DFT results

gaseous MoCl5(SH), name: pentachloro(sulfanyl)molybdenum by binary-encounter-Bethe (BEB) theory on Hartree-Fock orbitals with an ωB97M-V threshold (remark: not checked against measurements; Hartree-Fock's electronic state may differ from DFT's) → electron-impact total ionization cross section (TICS) at 100 eV 21.5 Å², electron-impact total ionization cross section (TICS) at 200 eV 16.8 Å², electron-impact total ionization cross section (TICS) at 500 eV 9.73 Å², electron-impact total ionization cross section (TICS) at 1000 eV 5.86 Å²
H-capped germanium (100)-(2×1) surface, one H on each atom of the dimers, reaction PH3 → PH2* + H*, at a gas pressure of 10 Pa, in a 1.28 nm² simulation cell by transition-state theory on ωB97M-V//r²SCAN+rVV10 (remark: r2SCAN+rVV10 missed its lab check on sticking probabilities; the product can fall back, so it assumes a further step that takes 1 s) → log10 of the net turnover frequency in s⁻¹ at 150 °C, neglecting competing reactions -15.5, log10 of the net turnover frequency in s⁻¹ at 250 °C, neglecting competing reactions -12.2, log10 of the net turnover frequency in s⁻¹ at 350 °C, neglecting competing reactions -10.4, log10 of the net turnover frequency in s⁻¹ at 450 °C, neglecting competing reactions -10.4